We ran PET-OMat-S (machine-learned potential) on Br incorporated on the Cl sublattice in EuBi2O4Cl [P4/mmm] (substituted fraction x = 1/4) and found that its substitution energy E_sub is 0.41 eV.
We ran optPBE-vdW on Ta2NiRh3 [C2] (remark: doubtful: the cell and its end members may not have kept one structure) and found that its formation energy referenced to the Immm phases of TaRh2 and TaNi2 is 1.461 meV atom⁻¹.